First-principles data

crystal	space group	system	theory	remark	change in formation energy at a hydrostatic volume change of -1.5% (charge -2, Fermi level at the valence band top) [meV]	change in formation energy at a hydrostatic volume change of +1.5% (charge -2, Fermi level at the valence band top) [meV]	change in formation energy at +2% biaxial strain in the (001) plane (charge -2, Fermi level at the valence band top) [meV]	change in formation energy at -1% strain under uniaxial stress along [100] (charge -2, Fermi level at the valence band top) [meV]	change in formation energy at +1% strain under uniaxial stress along [100] (charge -2, Fermi level at the valence band top) [meV]
monoclinic HfO$_{2}$	P2$_{1}$/c	vacancy-W pair (V$_\text{Hf}$–W$_\text{Hf}$), in its lowest form at each charge	hybrid DFT (HSE06)	not checked against measurements	11	-4	-236	97	-105